First-principles data

crystal, space group, theory, remark, enthalpy of formation [eV atom⁻¹], observed
SnZn2Se4, I-42m, DFT-r2SCAN, -, -0.6, -
Al3Sc2LaN6, P3m1, DFT-PBEsol, -, -1.4, -
RuAuSn4, P4/mmm, GAM, -, 0.0, -
Ni2PdCo, R3m, DFT-PBEsol, -, 0.1, -
ZnSr4O5, I4/mmm, WC, doubtful: it includes the strain energy of another functional's geometry, -2.4, -
InGaB2P3Sb, Cm, MACE-MPA-0 (machine-learned potential), doubtful: it relaxed to a cell whose proportions differ from the given one's by over 8%, 0.0, -
Al2ZnAu2La, P-3m1, OFR2, -, -0.6, -
HgAgSr2, Amm2, DFT-PBEsol, -, -0.4, -
InBNAs, R3m, DFT-PBEsol, -, -0.1, -
ordered Mg0.4Hg0.6S0.8Se0.2, R3m, r2SCAN+SOC, -, -0.8, -
InSc4AlN6, P3m1, DFT-r2SCAN, -, -1.6, -
Ga5N3P2, R3m, rMS-RPBEl, doubtful: it includes the strain energy of another functional's geometry, -0.1, -
AlAuBaGe2, I4mm, DFT (LDA), -, -0.6, -
AuLaAs, P3m1, DFT-HSE06, doubtful: it includes the strain energy of another functional's geometry, -1.1, -
Ca4N2HI, R-3m, PET-MAD-S 1.6+D3(BJ) (machine-learned potential), -, -1.2, -
In2Al2PSb3, Pmm2, PBEsol+D3(BJ)+SOC, -, -0.1, -
GaMgLiO3, Imm2, rSCAN, doubtful: it includes the strain energy of another functional's geometry, -2.5, -
TaV2, P-3m1, DFT-HSE06, doubtful: it includes the strain energy of another functional's geometry, 0.1, -
K2Cs2OI2, I4/mmm, DFT-HSE06, -, -1.5, -
ordered AlAs0.8Sb0.2, I-4, r2SCAN+rVV10, doubtful: it includes the strain energy of another functional's geometry, -0.5, -
scandium sesquisulfide (Sc2S3), C2/c, DFT-HSE06, -, -2.1, Sc2S3 (Fddd): formation enthalpy = -1171.5 kJ/mol (298 K)
Au6VTa, Cmmm, DFT-HSE06, -, -0.1, -
BiSr2SbO6, R-3, DFT-PBEsol, -, -2.1, -
Al4LaY, F-43m, DFT-PBEsol, -, -0.5, -